First-principles data

## monoclinic AlGa3SnAs2Se (Cm, #8)
r2SCAN results
m_e*: 0.07 m0

## tetragonal zirconium germanide Zr2Ge (P4/nmm, #129)
r2SCAN results
density of electronic states g(E) within roughly 0.4 eV on either side of the Fermi level: 0.680 states/eV per atom

## tetragonal CaS2 (calcium disulphide) (I4/mcm, #140)
PET-OMAD-S (machine-learned potential) results
lowest q = 0 optical phonon frequency ν_opt (minus sign if imaginary): 97.08 1/cm
mean phonon thermal conductivity κ_ph at a temperature of 300 K: 6.453 W/m-K
κ_ph(300 K) perpendicular to the c axis: 6.886 W/m-K
κ_ph ∥ c at room temperature: 5.588 W/m-K
directionally averaged lattice thermal conductivity at room temperature without isotope scattering: 6.562 W/m-K

## trigonal hafnium tin selenide Hf2SnSe6 (P-3m1, #164), +1.5% biaxial strain in the (0001) plane
rVV10 results
calculated minimum direct energy gap: 0.967 eV

## tetragonal ZnIn2GeN4 (I-42m, #121)
PBEsol results
ΔH_f: -0.11 eV per atom

## monoclinic Li4Sr3SnPbN6 (Cm, #8)
r2SCAN results
volume per atom: 14.9 A^3/atom

## tetragonal Fr4Na4Te3Se (I4mm, #107), +3% uniaxial strain along [110]
PET-MAD-S 1.6 (machine-learned potential) results
volume per atom: 40.2 A^3/atom

## trigonal AuSbAs (P3m1, #156)
rev-vdW-DF2 results
density of electronic states g(E) within roughly 0.2 eV on either side of the Fermi level: 0.496 states/eV per atom
arithmetic mean of the Voigt and Reuss shear moduli: 30.68 GPa
VRH Young's modulus: 81.81 GPa
elastic tensor component C11: 118.6 GPa
elastic tensor component C12: 55.36 GPa
elastic tensor component C13: 70.43 GPa

## half-Heusler HfPtGe (F-43m)
PET-OMat-S (machine-learned potential) results
remark: without LO-TO splitting
highest Γ-point phonon frequency: 172 1/cm

## orthorhombic WGeSi (F222, #22)
SevenNet-l3i5 (machine-learned potential) results
remark: doubtful: it relaxed to a cell whose proportions differ from the given one's by over 8%
volume per atom: 14.8 A^3/atom

## tetragonal Mg-Sc-Co compound MgSc3Co2 (P4/mmm, #123)
r2SCAN results
lowest q = 0 optical phonon frequency ν_opt (minus sign if imaginary): 101.3 1/cm

## tetragonal Ba-Y-Ca compound BaY4Ca (P4/mmm, #123)
WC results
density of electronic states g(E) within roughly 0.2 eV on either side of the Fermi level: 1.681 states/eV per atom

## SrAg2PtGe (I4mm)
LDA results
volume per atom: 20.0 A^3/atom

## ScTaO4 (Pnc2)
EV93 results
m_e*: 1.70 m0

## ZrMo5C6 (P4/mmm)
HSE06 results
remark: doubtful: it includes the strain energy of another functional's geometry
ΔH_f: 0.02 eV per atom

## monoclinic Ga2AlP2As (Cm, #8), -0.8% uniaxial strain along [100]
r2SCAN results
calculated bandgap: 1.71 eV